Computed values

triclinic Si2Sb2TeS5 (P1) / PBEsol+D3(BJ) (remark: doubtful: it includes the strain energy of another functional's geometry) / mixing energy relative to SiSbTe3 and SiSbS3 in the R-3 structure: 6.507 meV per atom